r2SCAN+SOC gives the Vac_Au^0 defect (site 2 of 2) in orthorhombic AgAu2 [Pnma] (24-atom cell, Au-rich) (remark: doubtful: it includes the strain energy of another functional's geometry) a formation energy of 0.74 eV.